First-principles data

Sc$_{3}$ZrCo$_{8}$ [R3m] was studied in DFT-PBEsol, where its N(E) within ~0.4 eV of E$_{F}$ equals 1.284 states/eV per atom.